{"formula": "cubic Rh (rhodium metal)", "sg": "Fm-3m", "case": "He interstitial at the 60° 1/2⟨110⟩ dislocation, Burgers vector 1/2⟨110⟩, line along ⟨110⟩, glide plane (111), one defect per 8.0 Å of line", "xc": "GGA-PBEsol", "shortest interatomic distance to He in the bulk crystal [Å]": 1.79, "net charge on the helium atom from Löwdin population analysis, in the bulk [e]": 0.20}
{"formula": "cubic Ir (iridium)", "sg": "Fm-3m", "case": "He interstitial at the 60° 1/2⟨110⟩ dislocation, Burgers vector 1/2⟨110⟩, line along ⟨110⟩, glide plane (111), one defect per 8.1 Å of line", "xc": "GGA-PBEsol", "shortest interatomic distance to He in the bulk crystal [Å]": 1.73, "net charge on the helium atom from Löwdin population analysis, in the bulk [e]": 0.20}
{"formula": "hexagonal Hf (hafnium)", "sg": "P63/mmc", "case": "interstitial helium atom at an I₂-type stacking fault on (0001)", "xc": "r²SCAN", "d_NN(He), lowest-energy fault site [Å]": 2.144, "shortest interatomic distance to He at a site far from the fault [Å]": 1.998, "relaxation volume Ω_rel in the bulk-like region distant from the fault [Å³]": 7.1}